Simulation summary

With r2SCAN+D3(BJ)-ATM, we obtain for a neutral Zn vacancy (site 3 of 3) in Ba2Pt3PdZn4 [P-4m2] (30-atom cell) a D(E) averaged from about 0.4 eV below to about 0.4 eV above EF of 0.282 states/eV per atom. Calculations on MgYAuAg [F-43m] with r²SCAN yield a D(E) averaged from about 0.2 eV below to about 0.2 eV above EF of 0.585 states/eV per atom, a mean Fermi speed of 6.297 10⁵ m/s, an isotropic shear modulus μ (Hill approximation) of 18.62 GPa, a Hill-averaged Young's modulus of 51.94 GPa, a C11 of 107.7 GPa and a C12 of 69.31 GPa.